Computed values

[LDA] SiGe (space group P3m1, No. 156): cell volume per atom = 20.8 Å³ per atom
[PBEsol] B2Al2AsPSb2 (space group R3m, No. 160): cell volume per atom = 19.9 Å³ per atom